an isolated Ni adatom on Cu(110) under 3% biaxial compressive strain was studied in r²SCAN+rVV10 (remark: not checked against measurements), where its hopping diffusion barrier E_hop along the next-easiest direction after the easiest equals 1.371 eV and its Ea for exchange with a surface atom equals 0.198 eV.